| crystal | space group | case | method | remark | highest-frequency Γ mode without LO–TO splitting [cm⁻¹] |
|---|---|---|---|---|---|
| tetragonal LiBa4CuC2O10 | #121 | -0.75% strain applied along the [100] axis | PBEsol | without LO-TO splitting | 1446 |
| orthorhombic Au2ZnSiS4 | #31 | under biaxial strain of -3.6% in the (001) plane, other dimensions fixed | r2SCAN | without LO-TO splitting | 536 |
| tetragonal YFe2P2 | #139 | at the lattice parameters of YRu2P2 | PET-OMat-S (machine-learned potential) | without LO-TO splitting | 322 |
| tetragonal Mg2PdAg | #123 | - | PBEsol | without LO-TO splitting | 288 |
| monoclinic Pb6S3SeTe2 | #12 | shear strain of +3.6% between the [010] and [100] directions | r2SCAN | without LO-TO splitting | 192 |
| W5Pb | Cmmm | - | MACE-MPA-0 (machine-learned potential) | without LO-TO splitting | 164 |
| cubic PdNiIn2 | #225 | - | r2SCAN | without LO-TO splitting | 156 |
| rhombohedral Sc2SrSnO6 | #146 | - | rigid-ion Morse (force field) | without LO-TO splitting | 779 |